shorted SrRuO3(001)/BaTiO3(001)/SrRuO3(001) MFM stack (tetragonal P4mm ferroelectric, RuO2 electrode termination), 9 cation planes thick, ending in BaO, cubic perovskite SrRuO3 strained to fit the film, abrupt single-domain model, polarity named as it started, at the interface that the polarization points away from | r2SCAN+rVV10 (remark: not checked against measurements; the film lost most of its polarization as it relaxed) | areal density of Ba(film)–Ru(electrode) contacts: 25.4 per nm² | shortest Ba(film)–Ru(electrode) distance: 3.43 Å | average Ba(film)–Ru(electrode) contact distance: 3.43 Å | areal density of Ba(film)–Sr(electrode) contacts: 6.4 per nm² | shortest Ba(film)–Sr(electrode) distance: 3.94 Å | average Ba(film)–Sr(electrode) contact distance: 3.94 Å